PBEsol on HSE06 geometries predicts that a complex of Mg on the Al site and La on the Al site in α-Al2O3 (space group #167) (charge 0, spin 1/2, about C1 symmetry, nucleus: Al with 6 O at 1.79 to 2.00 Å, 1.97 Å from the atom with the most spin) (remark: the isotropic part lacks core polarization) has a ²⁷Al isotropic hyperfine coupling constant of -11.9 MHz and a b(²⁷Al) = (A∥ − A_iso)/2 of 0.64 MHz. r2SCAN on HSE06 geometries gives a complex of C on the N site and C on the N site in wurtzite AlN (charge -1, spin 1/2, about Cs symmetry, nucleus: Al with 3 N at 1.90 to 1.91 Å and 1 C at 1.96 Å, 4.71 Å from the atom with the most spin) (remark: the isotropic part lacks core polarization) a ²⁷Al isotropic hyperfine coupling constant of 66.6 MHz and a b(²⁷Al) = (A∥ − A_iso)/2 of 10.2 MHz.